amorphous gallium-zinc oxide (5:1 Ga:Zn), O atom (bonded to 3 Ga and 1 Zn; to 2 Ga and 1 Zn without the defect; 2.95 Å from the defect) at interstitial H (charge -1; as a hydroxyl; nearest metals Ga at 2.5 Å, Ga at 2.5 Å, Ga at 2.5 Å, Zn at 2.6 Å and Ga at 3.2 Å) / r2SCAN (remark: not checked against measurements; a learned potential made the glass; metals trap two of the electrons; without the cell's charged background, about 0.2 eV higher per unit of positive charge; with the core hole its sign may differ) / initial-state O 1s core-level shift (CLS) from the mean O binding energy in the defect-free film: -0.56 eV / initial-state chemical shift of the O 1s XPS binding energy from the same atom's defect-free value: -0.27 eV
amorphous indium-gallium oxide (1:2 In:Ga), O atom (bonded to 2 In and 2 Ga; to 2 In and 1 Ga without the defect; 2.38 Å from the defect) at an O vacancy holding one H (charge -1; as H on metal; the missing O was bonded to 1 In and 2 Ga; nearest metals Ga at 1.5 Å, In at 1.6 Å, Ga at 2.3 Å, Ga at 3.3 Å and In at 3.4 Å) / r2SCAN (remark: not checked against measurements; a learned potential made the glass; metals trap two of the electrons, and in HSE06 such forms are almost never as stable as charge +1; without the cell's charged background, about 0.2 eV higher per unit of positive charge; with the core hole its sign may differ) / initial-state O 1s core-level shift (CLS) from the mean O binding energy in the defect-free film: 0.11 eV / initial-state chemical shift of the O 1s XPS binding energy from the same atom's defect-free value: 0.05 eV
amorphous gallium-zinc oxide (1:2 Ga:Zn), O atom (bonded to 1 Ga and 2 Zn; 2.83 Å from the defect) at interstitial H (charge -1; as H on metal; nearest metals Zn at 1.7 Å, Ga at 1.7 Å, Ga at 2.7 Å, Zn at 2.8 Å and Zn at 3.1 Å) / r2SCAN (remark: not checked against measurements; a learned potential made the glass; usually not the lowest form at this charge; without the cell's charged background, about 0.2 eV higher per unit of positive charge; with the core hole its sign may differ) / initial-state O 1s core-level shift (CLS) from the mean O binding energy in the defect-free film: 0.22 eV / initial-state chemical shift of the O 1s XPS binding energy from the same atom's defect-free value: -0.01 eV
amorphous indium gallium zinc oxide with an atomic ratio of In:Ga:Zn = 3:2:1, O atom (bonded to 1 In and 2 Ga; 3.71 Å from the defect) at interstitial H (charge -1; as H on metal; nearest metals Zn at 1.7 Å, In at 1.8 Å, In at 2.6 Å, In at 3.3 Å and Ga at 3.7 Å) / r2SCAN (remark: not checked against measurements; a learned potential made the glass; usually not the lowest form at this charge; without the cell's charged background, about 0.2 eV higher per unit of positive charge; with the core hole its sign may differ) / initial-state O 1s core-level shift (CLS) from the mean O binding energy in the defect-free film: -0.58 eV / initial-state chemical shift of the O 1s XPS binding energy from the same atom's defect-free value: -0.76 eV
amorphous indium gallium zinc oxide with an atomic ratio of In:Ga:Zn = 2:3:1, O atom (bonded to 1 In and 2 Ga; 2.35 Å from the defect) at interstitial H (charge -1; as H on metal; nearest metals Ga at 1.6 Å, Ga at 2.3 Å, Ga at 2.5 Å, Ga at 2.7 Å and Ga at 3.0 Å) / r2SCAN (remark: not checked against measurements; a learned potential made the glass; usually not the lowest form at this charge; without the cell's charged background, about 0.2 eV higher per unit of positive charge; with the core hole its sign may differ) / initial-state O 1s core-level shift (CLS) from the mean O binding energy in the defect-free film: 0.11 eV / initial-state chemical shift of the O 1s XPS binding energy from the same atom's defect-free value: -0.14 eV
amorphous indium-zinc oxide (5:1 In:Zn), O atom (neighbours In at 2.11 Å (which has 5 O), In at 2.25 Å (6 O), In at 2.30 Å (5 O), In at 2.34 Å (6 O); 2.25 Å from the defect) at an O vacancy (charge +2; the missing O was bonded to 4 In; nearest metals In at 2.3 Å, In at 2.7 Å, In at 2.7 Å, In at 2.8 Å and In at 3.4 Å) / r2SCAN (remark: not checked against measurements; a learned potential made the glass; without the cell's charged background, about 0.2 eV higher per unit of positive charge; with the core hole its sign may differ) / initial-state O 1s core-level shift (CLS) from the mean O binding energy in the defect-free film: 1.08 eV / initial-state chemical shift of the O 1s XPS binding energy from the same atom's defect-free value: 0.67 eV
amorphous indium gallium zinc oxide with an atomic ratio of In:Ga:Zn = 1:4:1, O atom (bonded to 1 In and 2 Ga; 2.83 Å from the defect) (the higher in shift of 2 such) at interstitial H (charge -1; as H on metal; nearest metals Ga at 1.6 Å, Zn at 2.7 Å, Ga at 3.1 Å, Ga at 3.2 Å and Zn at 3.3 Å) / r2SCAN (remark: not checked against measurements; a learned potential made the glass; usually not the lowest form at this charge; without the cell's charged background, about 0.2 eV higher per unit of positive charge; with the core hole its sign may differ) / initial-state O 1s core-level shift (CLS) from the mean O binding energy in the defect-free film: -0.04 eV / initial-state chemical shift of the O 1s XPS binding energy from the same atom's defect-free value: -0.34 eV
amorphous gallium-zinc oxide (2:1 Ga:Zn), O atom (bonded to 2 Ga and 1 Zn; 3.63 Å from the defect) at an O vacancy holding one H (charge +1; as H on metal; the missing O was bonded to 3 Ga; nearest metals Ga at 1.7 Å, Ga at 2.1 Å, Ga at 3.0 Å, Ga at 3.0 Å and Zn at 3.1 Å) / r2SCAN (remark: not checked against measurements; a learned potential made the glass; without the cell's charged background, about 0.2 eV higher per unit of positive charge; with the core hole its sign may differ) / initial-state O 1s core-level shift (CLS) from the mean O binding energy in the defect-free film: 0.02 eV / initial-state chemical shift of the O 1s XPS binding energy from the same atom's defect-free value: 0.00 eV
amorphous indium-gallium oxide (2:1 In:Ga), O atom (bonded to 2 In and 2 Ga; 3.75 Å from the defect) at an O vacancy holding two H (charge +2; as one H on metal and a hydroxyl; the missing O was bonded to 1 In and 2 Ga; nearest metals Ga at 1.8 Å, Ga at 2.0 Å, In at 2.6 Å, In at 3.3 Å and In at 3.3 Å) / r2SCAN (remark: not checked against measurements; a learned potential made the glass; includes a lasting rearrangement of the glass; without the cell's charged background, about 0.2 eV higher per unit of positive charge; with the core hole its sign may differ) / initial-state O 1s core-level shift (CLS) from the mean O binding energy in the defect-free film: 0.06 eV / initial-state chemical shift of the O 1s XPS binding energy from the same atom's defect-free value: 0.22 eV
amorphous indium gallium zinc oxide with an atomic ratio of In:Ga:Zn = 2:1:3, O atom (bonded to 1 In, 1 Ga and 2 Zn; 2.65 Å from the defect) at an O vacancy with one H 3.6 Å away (charge -1; as H on metal; the missing O was bonded to 1 In, 2 Ga and 1 Zn; the metals nearest to the vacant site are Ga at 1.3 Å, In at 1.7 Å, Zn at 2.7 Å, Ga at 3.1 Å and Zn at 3.3 Å) / r2SCAN (remark: not checked against measurements; a learned potential made the glass; metals trap two of the electrons, and in HSE06 such forms are almost never as stable as charge +1; without the cell's charged background, about 0.2 eV higher per unit of positive charge; with the core hole its sign may differ) / initial-state O 1s core-level shift (CLS) from the mean O binding energy in the defect-free film: 0.06 eV / initial-state chemical shift of the O 1s XPS binding energy from the same atom's defect-free value: -0.24 eV
amorphous indium gallium zinc oxide with an atomic ratio of In:Ga:Zn = 3:1:1, O atom (bonded to 2 In, 1 Ga and 1 Zn; 3.30 Å from the defect) at an O vacancy holding two H (charge +2; as one H on metal and a hydroxyl; the missing O was bonded to 1 In and 2 Ga; nearest metals Ga at 1.9 Å, Ga at 2.2 Å, In at 2.8 Å, In at 3.4 Å and In at 3.5 Å) / r2SCAN (remark: not checked against measurements; a learned potential made the glass; without the cell's charged background, about 0.2 eV higher per unit of positive charge; with the core hole its sign may differ) / initial-state O 1s core-level shift (CLS) from the mean O binding energy in the defect-free film: 0.26 eV / initial-state chemical shift of the O 1s XPS binding energy from the same atom's defect-free value: 0.21 eV